| compound | space group | system | functional | remark | result |
|---|---|---|---|---|---|
| tetragonal PbTe<sub>2</sub> | I4/mcm, tetragonal | - | PBEsol | - | electronic DOS in a window of about ±0.2 eV centered on the Fermi energy 0.169 states/eV per atom |
| ScCo4Au | F-43m | - | TASK | doubtful | electronic DOS in a window of about ±0.2 eV centered on the Fermi energy 0.921 states/eV per atom |
| orthorhombic Ag<sub>4</sub>Zn<sub>2</sub>InGa | Cmmm, orthorhombic | -0.75% strain applied along the [001] axis | HSE06 | - | electronic DOS in a window of about ±0.2 eV centered on the Fermi energy 0.229 states/eV per atom |
| trigonal Co<sub>2</sub>GaGe<sub>2</sub> | P-3m1, trigonal | - | vdW-DF-C09 | - | electronic DOS in a window of about ±0.2 eV centered on the Fermi energy 0.336 states/eV per atom |
| rhombohedral AuYTe<sub>2</sub> | R3m, rhombohedral | - | r2SCAN+rVV10 | - | electronic DOS in a window of about ±0.2 eV centered on the Fermi energy 0.463 states/eV per atom; average Fermi velocity 1.466 10⁵ m/s |
| PbGeSi6 | Cm | - | PBEsol | - | electronic DOS in a window of about ±0.2 eV centered on the Fermi energy 0.058 states/eV per atom |
| CuPd2Al4 | Cmmm | - | r2SCAN | - | electronic DOS in a window of about ±0.2 eV centered on the Fermi energy 0.258 states/eV per atom |
| orthorhombic CaAg<sub>3</sub>Zn<sub>2</sub> | Cmmm, orthorhombic | - | PBEsol | - | electronic DOS in a window of about ±0.2 eV centered on the Fermi energy 0.440 states/eV per atom; G<sub>Hill</sub> 32.10 GPa; polycrystalline Young's modulus (Hill) 85.09 GPa; direction-averaged ω<sub>p</sub> 6.989 eV; direction-averaged resistivity scaling figure of merit (ρ<sub>0λ</sub>) 9.527 10⁻¹⁶ Ω m²; Poisson's ratio ν<sub>H</sub> in the Hill approximation 0.325 |
| tetragonal VPt<sub>2</sub>Ag | P4/mmm, tetragonal | - | optPBE-vdW | - | electronic DOS in a window of about ±0.2 eV centered on the Fermi energy 0.813 states/eV per atom; average Fermi velocity 4.235 10⁵ m/s |
| TiVN | P3m1 | - | SOGGA | - | electronic DOS in a window of about ±0.2 eV centered on the Fermi energy 0.415 states/eV per atom; average Fermi velocity 2.175 10⁵ m/s; direction-averaged ω<sub>p</sub> 2.130 eV; intraband plasma energy for polarisation parallel to the basal plane 2.022 eV; c-axis Drude plasma frequency 2.331 eV; direction-averaged resistivity scaling figure of merit (ρ<sub>0λ</sub>) 26.94 10⁻¹⁶ Ω m² |
| tetragonal Co<sub>2</sub>PtNi | I4/mmm, tetragonal | (100) biaxial strain, ε<sub>∥</sub> = -3%, ε<sub>⊥</sub> = 0 | HSE06 | - | electronic DOS in a window of about ±0.2 eV centered on the Fermi energy 0.439 states/eV per atom; DOS spin polarization near E<sub>F</sub> -54.60 %; largest atomic spin magnetic moment 2.248 μB; elastic strain energy 24.60 meV per atom; average in-plane stress (tensile positive) -11.02 GPa |
| AgCu2Sn | P4mm | - | HSE06 | - | electronic DOS in a window of about ±0.2 eV centered on the Fermi energy 0.202 states/eV per atom; average Fermi velocity 11.84 10⁵ m/s; G<sub>Hill</sub> 23.33 GPa; polycrystalline Young's modulus (Hill) 64.13 GPa; second-order elastic constant C<sub>11</sub> 118.1 GPa; second-order elastic constant C<sub>12</sub> 75.87 GPa |
| rhombohedral B<sub>2</sub>NSb | R3m, rhombohedral | - | rSCAN | - | electronic DOS in a window of about ±0.2 eV centered on the Fermi energy 0.129 states/eV per atom |
| trigonal MoRuIrO<sub>6</sub> | P3m1, trigonal | under biaxial strain of -0.5% in the (0001) plane | PBEsol | - | electronic DOS in a window of about ±0.2 eV centered on the Fermi energy 0.312 states/eV per atom; DOS spin polarization near E<sub>F</sub> -8.18 %; largest atomic spin magnetic moment 1.245 μB; elastic strain energy 0.831 meV per atom; average in-plane stress (tensile positive) -2.652 GPa |
| monoclinic IrAgCu<sub>3</sub> | Cm, monoclinic | under biaxial strain of +3.6% in the (001) plane | HSE12s | doubtful: the k-mesh, or the interpolation on it, may be too coarse | electronic DOS in a window of about ±0.2 eV centered on the Fermi energy 0.446 states/eV per atom |
| hexagonal Mg<sub>5</sub>Li | P-62m, hexagonal | - | HSE06 | - | electronic DOS in a window of about ±0.2 eV centered on the Fermi energy 0.309 states/eV per atom |